Calculated properties

cubic RbTe2O6 (space group Fd-3m) by PBE -> lowest zone-center optical phonon frequency (negative if imaginary) 37.84 cm-1
CoCu (space group R-3m) by PET-OMat-S (machine-learned potential) -> lowest zone-center optical phonon frequency (negative if imaginary) 126.7 cm-1
monoclinic rubidium tetrabromoaurate(III) (space group P21/c) by PBEsol -> lowest zone-center optical phonon frequency (negative if imaginary) 19.39 cm-1, direction-averaged optical dielectric constant 4.511, isotropically averaged refractive index n(λ → ∞) 2.124; vs lab value: RbAuBr4 (phase not stated): refractive index = 2.16 (at 589 nm, greatest principal value)
chalcopyrite CGSe by r2SCAN+D4 -> lowest zone-center optical phonon frequency (negative if imaginary) 64.60 cm-1
tetragonal bismuth oxyselenide (space group I4/mmm) by LDA -> lowest zone-center optical phonon frequency (negative if imaginary) 43.34 cm-1
rhombohedral KLi6BiO6 (space group R-3m), uniaxial strain ε = +0.5% along [1-100] by PBE -> lowest zone-center optical phonon frequency (negative if imaginary) 79.09 cm-1, direction-averaged optical dielectric constant 3.837, isotropically averaged refractive index n(λ → ∞) 1.959
hexagonal Mn3Ru3AsP2 (space group P-6) by PET-OMat-S (machine-learned potential) -> lowest zone-center optical phonon frequency (negative if imaginary) 110.4 cm-1
MgPb (space group P4/mmm), +1.2% biaxial strain in the (001) plane by LDA (remark: doubtful) -> lowest zone-center optical phonon frequency (negative if imaginary) 162.5 cm-1
trigonal Cu2Co3 (space group P-3m1) by SevenNet-0 (machine-learned potential) -> lowest zone-center optical phonon frequency (negative if imaginary) -67.37 cm-1
HfSn2GeO8 (space group P2/m) by MACE-MPA-0+D3(BJ) (machine-learned potential) -> lowest zone-center optical phonon frequency (negative if imaginary) 92.78 cm-1
In6P5As (space group P3m1) by GFN1-xTB (tight binding) -> lowest zone-center optical phonon frequency (negative if imaginary) 24.95 cm-1
2H-tungsten(IV) selenide (space group P63/mmc), (0001) biaxial strain, ε = -2% by PET-OMat-S+D3(BJ) (machine-learned potential) -> lowest zone-center optical phonon frequency (negative if imaginary) 21.68 cm-1